Simulation summary

- W(CO)6 on the (101) face of low-cristobalite SiO2 bearing 4.9 single silanol groups per nm², not dissociated, surface concentration 0.61E14 cm-2: r2SCAN+rVV10 E_def(surface) 0.02 eV, deformation energy of the adsorbate 0.01 eV, interaction energy of the deformed adsorbate and surface -0.60 eV, non-local van der Waals contribution to the adsorption energy -0.37 eV
- H2O on the bare MgO(100) surface, not dissociated, surface concentration 0.71E14 cm-2: r2SCAN+rVV10 E_def(surface) 0.10 eV, deformation energy of the adsorbate 0.03 eV, interaction energy of the deformed adsorbate and surface -0.78 eV, non-local van der Waals contribution to the adsorption energy -0.10 eV, ΔZPE of adsorption 0.09 eV, highest-frequency harmonic mode of the adsorbate 3814 cm-1
- InCl3 on bare alpha-Al2O3(0001), not dissociated, surface concentration 0.73E14 cm-2: r2SCAN+rVV10 E_def(surface) 1.82 eV, deformation energy of the adsorbate 1.61 eV, interaction energy of the deformed adsorbate and surface -8.47 eV, non-local van der Waals contribution to the adsorption energy -0.50 eV, ΔZPE of adsorption 0.05 eV, highest-frequency harmonic mode of the adsorbate 376 cm-1
- CF2 adsorbed on Si0.5Ge0.5(100)-(2×1), with one Cl on each dimer atom, coverage 0.82 per nm², intact: r2SCAN+rVV10 (remark: one random arrangement of the alloy; at best metastable, as a reacted form is lower in r2SCAN+rVV10) E_def(surface) 0.07 eV, deformation energy of the adsorbate 0.00 eV, interaction energy of the deformed adsorbate and surface -0.23 eV, non-local van der Waals contribution to the adsorption energy -0.14 eV, ΔZPE of adsorption 0.04 eV, highest-frequency harmonic mode of the adsorbate 1207 cm-1